First-principles data

Task: estimate the DFT (r2SCAN) result for CaF₁₂Sb₂ (C2, #5) (remark: signs depend on the cell's orientation).
Answer: SHG coefficient d22 -0.16 pm/V, SHG coefficient d16 0.16 pm/V, SHG coefficient d23 0.00 pm/V and SHG coefficient d14 0.00 pm/V

Task: estimate the DFT (r2SCAN) result for Bi₄GeS₇ (Cm, #8) (remark: signs depend on the cell's orientation).
Answer: SHG coefficient d13 -49.0 pm/V, SHG coefficient d32 33.5 pm/V, SHG coefficient d33 31.4 pm/V, SHG coefficient d12 -26.1 pm/V, SHG coefficient d31 18.1 pm/V and SHG coefficient d11 2.37 pm/V

Q: What does DFT (r2SCAN) give for HgS₂Zn (Cm, #8) (remark: signs depend on the cell's orientation)?
A: The SHG coefficient d11 is 41.5 pm/V, the SHG coefficient d32 is -32.2 pm/V, the SHG coefficient d33 is 27.9 pm/V, the SHG coefficient d13 is -26.7 pm/V, the SHG coefficient d31 is 19.5 pm/V and the SHG coefficient d12 is -19.4 pm/V.

Task: estimate the DFT (r2SCAN) result for Lu₇O₁₂Y (I2₁2₁2₁, #24) (remark: signs depend on the cell's orientation).
Answer: SHG coefficient d14 0.14 pm/V